With DFT-LDA, we obtain for Au4CoCuSn2 (space group I4mm) (remark: doubtful: the cell and its end members may not have kept one structure) an E_mix (ref. Au₂CuSn and Au₂CoSn, both P4mm) of 20.96 meV per atom.